Relaxed structures from a DFT study of cleavage through a sheet of P on N sites in the (10-10) plane of TaN (P-6m2); WC-type structure, 2.95 P per nm² or 1 per 4 primitive cells of the plane, neutral cell, cut between atomic planes 1.70 Å apart, with N outermost on one side and Ta on the other

They can include metastable forms, forms that only their symmetry keeps from distorting, and reference structures, such as a clean host or a free molecule. Many lattices were held, and may come from another functional. Learned potentials proposed many of the starting structures, and made any amorphous part.

A slab (19 N, 1 P and 20 Ta atoms), relaxed in r2SCAN with the first 8 atoms held:
40
Lattice="0 -5.8717 0 5.7692 -2.9358 0 0 0 23.5" pbc="T T F"
Ta 0 -4.404 11.335
Ta 2.884 -4.404 11.335
Ta 0 -1.468 11.335
Ta 2.884 -1.468 11.335
N 1.442 -5.872 12.183
N 4.327 -5.872 12.183
N 1.442 -2.936 12.183
N 4.327 -2.936 12.183
P 0 -0.001 4.924
N 2.922 -5.872 6.057
N 0 -2.936 6.126
N 2.846 -2.936 6.057
Ta 4.315 -7.323 6.412
Ta 1.453 -4.387 6.412
Ta 4.315 -4.422 6.412
Ta 1.453 -1.486 6.412
Ta 0 -2.936 8.749
Ta 2.886 -5.872 8.773
Ta 2.883 -2.936 8.773
Ta 0 -0.001 8.766
N 4.332 -7.338 9.65
N 1.437 -4.402 9.65
N 4.332 -4.407 9.65
N 1.437 -1.471 9.65
Ta 2.884 -5.872 13.89
Ta 0 -2.936 13.888
Ta 2.884 -2.936 13.89
Ta 0 -0.001 13.891
N 4.327 -7.34 14.728
N 1.442 -4.404 14.728
N 4.327 -4.405 14.728
N 1.442 -1.469 14.728
Ta 0 -4.405 16.488
Ta 2.884 -4.404 16.487
Ta 0 -1.468 16.488
Ta 2.884 -1.468 16.487
N 1.442 -5.872 17.086
N 4.327 -5.872 17.085
N 1.442 -2.936 17.085
N 4.327 -2.936 17.086

A periodic cell of the crystal with a sheet of the guest (19 N, 1 P and 20 Ta atoms), relaxed in r2SCAN with its height free:
40
Lattice="0 -5.8717 0 5.7692 -2.9358 0 0 -1.4679 12.8763" pbc="T T T"
Ta 2.898 -4.404 0.864
Ta 5.756 -4.404 0.864
Ta 2.837 -7.34 0.967
Ta 0.047 -4.404 0.967
N 1.442 -5.872 1.755
N 4.327 -5.868 1.768
N 1.442 -2.936 1.755
N 4.327 -2.94 1.768
Ta 5.768 -8.812 3.462
Ta 2.886 -5.867 3.462
Ta 5.768 -5.867 3.462
Ta 2.886 -2.941 3.462
N 4.327 -7.34 4.311
N 1.442 -4.404 4.308
N 4.327 -4.404 4.31
N 1.443 -1.468 4.308
Ta 2.884 -7.341 6.005
Ta 0 -4.405 6.005
Ta 2.884 -4.402 6.006
Ta 0.001 -1.466 6.006
N 4.327 -5.872 6.848
N 4.327 -8.807 6.859
N 1.439 -5.872 6.854
N 1.446 -2.936 6.854
Ta 2.886 -5.872 8.541
Ta 5.767 -5.872 8.541
Ta 5.765 -8.807 8.561
Ta 2.889 -2.936 8.561
N 1.442 -7.34 9.389
N 4.327 -7.323 9.4
N 1.442 -4.404 9.389
N 4.327 -4.421 9.4
Ta 2.844 -7.279 11.103
Ta 2.844 -4.464 11.103
Ta 0.04 -4.343 11.103
Ta 0.04 -1.528 11.103
P 4.327 -8.807 12.046
N 1.457 -5.872 12.035
N 4.327 -5.872 11.984
N 1.427 -2.936 12.035
